At the RPA@PBEsol level, Co3CuN (space group Pm-3m) (remark: doubtful: it includes the strain energy of another functional's geometry) shows a formation energy of 0.10 eV per atom. At the PET-OMat-S (machine-learned potential) level, Ca3STe2 (space group P-3m1) shows a formation energy of -1.78 eV per atom. At the DFT (PBEsol) level, Cd2Zn3S2Te3 (space group R3m) shows a formation energy of -0.46 eV per atom. At the r²SCAN+D3(BJ)-ATM level, rhombohedral Sr2Pd3In (space group R-3m) shows a formation energy of -0.69 eV per atom.